Computed values

When the reaction Ru(Me-amd)2(CO)2(g) + 2 N2H4(g) → Ru(s) + 8 HCN(g) + 2 CO(g) + 9 H2(g) (Me-amd: N,N'-dimethylacetamidinate) is calculated with rev-vdW-DF2 (remark: this method missed its lab check, putting depositions too far uphill), the reaction energy (electronic) is 14.25 eV, the reaction free energy at 200 °C with each gas at 1 bar is 1.01 eV, the reaction free energy at 300 °C with each gas at 1 bar is -1.19 eV and the reaction free energy at 400 °C with each gas at 1 bar is -3.42 eV.

We ran rev-vdW-DF2 on IrF$_6$(g) + 3/2 CH$_3$OH(g) → Ir(s) + 3/2 CO(g) + 6 HF(g) (remark: this method missed its lab check, putting depositions too far uphill) and found that its reaction energy (electronic) is -3.62 eV, its reaction free energy at 200 °C with each gas at 1 bar is -7.26 eV, its reaction free energy at 300 °C with each gas at 1 bar is -7.96 eV and its reaction free energy at 400 °C with each gas at 1 bar is -8.66 eV.

We ran RPBE//rev-vdW-DF2 on the reaction Ni(CH2CHCH2)Cp(g) + 6 SiH2I2(g) → NiSi2(s) + CpH(g) + 4 SiHI3(g) + CH3CHCH2(g) + 3 H2(g) (remark: this method missed its lab check, putting depositions too far uphill) and found that its reaction energy (electronic) is -1.92 eV, its reaction free energy at 200 °C with each gas at 1 bar is -2.76 eV, its reaction free energy at 300 °C with each gas at 1 bar is -2.94 eV and its reaction free energy at 400 °C with each gas at 1 bar is -3.13 eV.

We ran optB88-vdW//rev-vdW-DF2 on the reaction 7/2 [AlH(CH3)2]2(g) + 1/3 [CuCl]3(g) → CuAl2(s) + 4 Al(CH3)3(g) + Al(CH3)2Cl(g) + 7/2 H2(g) (remark: this method missed its lab check, putting depositions too far uphill) and found that its reaction energy (electronic) is 0.76 eV, its reaction free energy at 200 °C with each gas at 1 bar is -2.63 eV, its reaction free energy at 300 °C with each gas at 1 bar is -3.27 eV and its reaction free energy at 400 °C with each gas at 1 bar is -3.92 eV.

When the reaction Co(tmeda)Cl2(g) + 3 SiH3CH3(g) → CoSi2(s) + tmeda(g) + SiCl2(g) + 3/2 C2H4(g) + 6 H2(g) (tmeda: tetramethylethylenediamine) is calculated with optB88-vdW//rev-vdW-DF2 (remark: this method missed its lab check, putting depositions too far uphill), the reaction energy (electronic) is 1.91 eV, the reaction free energy at 200 °C with each gas at 1 bar is -1.68 eV, the reaction free energy at 300 °C with each gas at 1 bar is -2.31 eV and the reaction free energy at 400 °C with each gas at 1 bar is -2.94 eV.

When the reaction 1/2 [RhCl(CO)2]2(g) + 1/4 N2H4(g) → Rh(s) + 2 CO(g) + 1/4 N2(g) + HCl(g) is calculated with r²SCAN+rVV10//rev-vdW-DF2 (remark: this method missed its lab check, putting depositions too far uphill), the reaction energy (electronic) is 1.73 eV, the reaction free energy at 200 °C with each gas at 1 bar is -0.15 eV, the reaction free energy at 300 °C with each gas at 1 bar is -0.49 eV and the reaction free energy at 400 °C with each gas at 1 bar is -0.83 eV.

We ran rev-vdW-DF2 on MoO$_2$I$_2$ + 3/2 HCHO → Mo + 3/2 CO$_2$ + 1/2 H$_2$O + 2 HI (Mo solid, all other species in the gas phase) (remark: this method missed its lab check, putting depositions too far uphill) and found that its reaction energy (electronic) is 0.04 eV, its reaction free energy at 200 °C with each gas at 1 bar is -0.83 eV, its reaction free energy at 300 °C with each gas at 1 bar is -0.99 eV and its reaction free energy at 400 °C with each gas at 1 bar is -1.15 eV.

When the reaction WCl5(g) + 9/2 SiH4(g) → WSi2(s) + 5/2 SiCl2(g) + 9 H2(g) is calculated with r²SCAN+rVV10//rev-vdW-DF2 (remark: this method missed its lab check, putting depositions too far uphill), the reaction energy (electronic) is -0.38 eV, the reaction free energy at 200 °C with each gas at 1 bar is -4.07 eV, the reaction free energy at 300 °C with each gas at 1 bar is -4.76 eV and the reaction free energy at 400 °C with each gas at 1 bar is -5.47 eV.